Simulation summary

formula; symmetry; system; theory; result
Al₃Ta₂; Fdd2; -; SOGGA; density of states within about 0.2 eV of the Fermi level 0.584 states/eV per atom
Pd₃Si₂; P3̄m1; -; r²SCAN; "density of states within about 0.2 eV of the Fermi level 0.460 states/eV per atom; Drude plasma energy (mean over directions) 6.934 eV; Drude plasma energy (in the basal plane) 7.005 eV; Drude plasma energy (along c) 6.790 eV; resistivity times mean free path, ρλ (mean over directions) 8.121 10⁻¹⁶ Ω m²; resistivity times mean free path, ρλ (in the basal plane) 7.871 10⁻¹⁶ Ω m²"
InFe₂Nb; Fm3̄m; -1% (110) biaxial strain; PBEsol; "density of states within about 0.2 eV of the Fermi level 0.313 states/eV per atom; mean Fermi velocity 1.703 10⁵ m/s; energy relative to the unstrained cell 3.452 meV/atom; mean in-plane stress, positive in tension -4.074 GPa"
BiAgCu; P6₃mc; keeping the CuInBi lattice; WC; density of states within about 0.2 eV of the Fermi level 0.421 states/eV per atom
TiSTe; P-6m2; -; rVV10; "density of states within about 0.2 eV of the Fermi level 0.809 states/eV per atom; spin polarisation near the Fermi level 21.57 %; largest spin moment on one atom 0.141 μB"
Cd₃Ni₂Zr; P6/mmm; -; r²SCAN; density of states within about 0.2 eV of the Fermi level 0.724 states/eV per atom
YAl2; P6/mmm; -; PBEsol+SOC; density of states within about 0.2 eV of the Fermi level 0.408 states/eV per atom
MoWHfTa; P4mm; -; HSE06; "density of states within about 0.2 eV of the Fermi level 0.975 states/eV per atom; mean Fermi velocity 5.502 10⁵ m/s"
AuVTi₂; P4₂/mmc; -; r²SCAN; density of states within about 0.2 eV of the Fermi level 0.761 states/eV per atom
Al₅MoTi₂; Pmm2; -; rev-vdW-DF2; density of states within about 0.2 eV of the Fermi level 0.590 states/eV per atom
CaCuMgSi2; I-4m2; -; HSE06; "density of states within about 0.2 eV of the Fermi level 0.162 states/eV per atom; shear modulus (Hill average) 49.33 GPa; Young's modulus (Hill average) 119.7 GPa; elastic constant C11 120.1 GPa; elastic constant C12 43.05 GPa; elastic constant C13 36.61 GPa"
PdSrP; I4₁md; [100] axis strained uniaxially by -1.5%; MS2; "density of states within about 0.2 eV of the Fermi level 0.411 states/eV per atom; energy relative to the unstrained cell 1.488 meV/atom; uniaxial stress, positive in tension -1.320 GPa"
IrNb; P4/mmm; +1.6% (110) biaxial strain; N12; "density of states within about 0.2 eV of the Fermi level 0.855 states/eV per atom; mean Fermi velocity 5.987 10⁵ m/s; energy relative to the unstrained cell 6.349 meV/atom; mean in-plane stress, positive in tension 4.112 GPa"
Al₄Ga₃ZnY₂; P4̄m2; -; HSE06; density of states within about 0.2 eV of the Fermi level 0.367 states/eV per atom
MoV₄; R3̄m; pressurized to 8 GPa; r²SCAN+SOC; density of states within about 0.2 eV of the Fermi level 1.307 states/eV per atom
SrCaPt2Zn; Imm2; -; r²SCAN; density of states within about 0.2 eV of the Fermi level 0.402 states/eV per atom